monoclinic Hf2NbVN4 in Cm, (010)-oriented surface, 7.8 Å thick film / rMS-RPBEl / density of states within about 0.2 eV of the Fermi energy: 0.392 states/eV per atom